Computed values

tetragonal Pd2Ni [I4/mmm, #139], (0 0 1)-oriented surface, 16.3 Å slab; PBEsol+SOC; density of states within about 0.2 eV of the Fermi energy 1.519 states/eV per atom; largest atomic spin magnetic moment 0.869 Bohr magnetons; maximum absolute site-resolved orbital moment m_orb 0.087 Bohr magnetons
SrPd2Sb [Pnma], (100) surface, 11.6 Å film; r2SCAN; density of states within about 0.2 eV of the Fermi energy 0.545 states/eV per atom
orthorhombic CaIrIn2 [Cmcm, #63]; r2SCAN; density of states within about 0.2 eV of the Fermi energy 0.451 states/eV per atom
tetragonal Hf4ZrC5 [I4/m, #87], (1 1 0)-oriented surface, 15.5 Å slab; r2SCAN+SOC; density of states within about 0.2 eV of the Fermi energy 0.116 states/eV per atom
monoclinic ZrTe2 [C2/m, #12]; r2SCAN+SOC; density of states within about 0.2 eV of the Fermi energy 0.296 states/eV per atom
tetragonal Ti2Ge [I4/mcm, #140], (1 0 1)-oriented surface, 15.6 Å slab; LDA; density of states within about 0.2 eV of the Fermi energy 0.768 states/eV per atom
FeCo2 [C2/m], (110) surface, 13.6 Å film; HSE06; density of states within about 0.2 eV of the Fermi energy 0.335 states/eV per atom; spin polarization near the Fermi level -14.33 %; largest atomic spin magnetic moment 3.345 Bohr magnetons
rhombohedral Y2SnC [R-3m, #166], (11-20)-oriented surface, 7.2 Å slab; LDA (remark: doubtful); density of states within about 0.2 eV of the Fermi energy 0.393 states/eV per atom
cubic WCr [Pm-3m, #221], (1 1 0)-oriented surface, 6.4 Å slab; PBEsol; density of states within about 0.2 eV of the Fermi energy 1.118 states/eV per atom
tetragonal ZrNbGa [I4/mmm, #139], (1 0 0)-oriented surface, 5.7 Å slab; PBEsol; density of states within about 0.2 eV of the Fermi energy 1.271 states/eV per atom
L21 ScPd2Al; r2SCAN+SOC; density of states within about 0.2 eV of the Fermi energy 0.450 states/eV per atom; avg. Fermi velocity vF 6.678 10⁵ m/s
tetragonal W2IrRh [I4/mmm, #139]; BLYP; density of states within about 0.2 eV of the Fermi energy 0.467 states/eV per atom; avg. Fermi velocity vF 7.374 10⁵ m/s
rhombohedral LaYP2 [R-3m, #166], (11-20)-oriented surface, 10.2 Å slab; r2SCAN; density of states within about 0.2 eV of the Fermi energy 0.238 states/eV per atom
orthorhombic Zr2BN [Cmcm, #63], (0 0 1)-oriented surface, 12.7 Å slab; PBEsol; density of states within about 0.2 eV of the Fermi energy 0.360 states/eV per atom
VCr8 [I4/mmm], (110) surface, 12.0 Å film; r2SCAN; density of states within about 0.2 eV of the Fermi energy 0.708 states/eV per atom
tetragonal Y2PdGa [P4/mmm, #123], (1 1 0)-oriented surface, 7.4 Å slab; HSE06 (remark: doubtful); density of states within about 0.2 eV of the Fermi energy 0.709 states/eV per atom
Pt2Zn4AlSi, (11-20) slab, ca. 10 Å thick, in the ordered crystal's own setting, outermost Pt sites occupied by Pd; SOGGA (remark: doubtful); density of states within about 0.2 eV of the Fermi energy 0.317 states/eV per atom
monoclinic Sr2PtI [P21/m, #11], (1 0 0)-oriented surface, 12.3 Å slab; r2SCAN+SOC (remark: doubtful); density of states within about 0.2 eV of the Fermi energy 0.368 states/eV per atom
Hf3Pd2NiGaAl2, (010) slab, ~12 Å slab cut parallel to {10-10} of the hexagonal parent structure, with Au occupying the outermost Pd sites; vdW-DF-cx; density of states within about 0.2 eV of the Fermi energy 0.585 states/eV per atom
hexagonal Mg2Ni3P [P63/mmc, #194], (10-10)-oriented surface, 4.2 Å slab; BEEF-vdW; density of states within about 0.2 eV of the Fermi energy 0.718 states/eV per atom
orthorhombic CaCoGa4 [Pmma, #51], (0 0 1)-oriented surface, 20.3 Å slab; HSE06; density of states within about 0.2 eV of the Fermi energy 0.353 states/eV per atom
hexagonal Y3ZnGa3Ge2 [P-62m, #189], (10-10)-oriented surface, 18.3 Å slab; HISS; density of states within about 0.2 eV of the Fermi energy 0.263 states/eV per atom
rutile VO2 [P42/mnm, #136]; LDA; density of states within about 0.2 eV of the Fermi energy 0.664 states/eV per atom; spin polarization near the Fermi level 51.22 %; largest atomic spin magnetic moment 0.890 Bohr magnetons
monoclinic CrMnSe4 [P2/m, #10], freestanding sheet, thickness 1 layer; r2SCAN+rVV10; density of states within about 0.2 eV of the Fermi energy 0.305 states/eV per atom; spin polarization near the Fermi level 62.39 %; largest atomic spin magnetic moment 3.279 Bohr magnetons